First-principles data

BaVS3 (Cmc21), u: 7.0, double counting: following, kelvin: 600 / PBEsol+DMFT at 600 K with U = 7 eV / spectral weight on magnetic ions normalised to the total at the poorer edge of the DMFT energy gap, assigned 0 if there is no gap or a broad band sets it 0.0 %
trigonal RbCu3PdO6 (P-3m1), double counting: following, kelvin: 600 / PBEsol+DMFT at 600 K / spectral weight on magnetic ions normalised to the total at the poorer edge of the DMFT energy gap, assigned 0 if there is no gap or a broad band sets it 0.0 %
tetragonal Fe4BN4 (I-4), double counting: fixed, kelvin: 600 / PBEsol+DMFT at 600 K with a fixed double counting / spectral weight on magnetic ions normalised to the total at the poorer edge of the DMFT energy gap, assigned 0 if there is no gap or a broad band sets it 0.0 % / average long-lived magnetic moment of the Fe atoms from DMFT 1.4 μB
rhombohedral LaNiO3 (R-3c), double counting: following, kelvin: 600 / PBEsol+DMFT at 600 K / spectral weight on magnetic ions normalised to the total at the poorer edge of the DMFT energy gap, assigned 0 if there is no gap or a broad band sets it 13 %